Formula & System & Method & Remark & Arrhenius activation energy of molecular desorption (250 °C) [eV] & Log10 of the prefactor of molecular desorption in s⁻¹ (250 °C) & Log10 of the rate constant of molecular desorption in s⁻¹ (150 °C) & Log10 of the rate constant of molecular desorption in s⁻¹ (250 °C) \\
\hline
amorphous SiO2 with 4.1 OH per nm² & bis(tert-butylimido)bis(dimethylamido)molybdenum adsorbed on a full inhibitor layer of trimethoxy(propyl)silane (bound by Si(nPr)(OMe)3 + H* → SiC5H13O2* + CH4O; 2.8 per nm²), 1.45 nm² cell & transition-state theory on r2SCAN+rVV10 & not checked against measurements; one patch of a glass that a learned potential made; the slab has a lower form; with estimated vibrations & 0.71 & 19.7 & 11.3 & 12.9 \\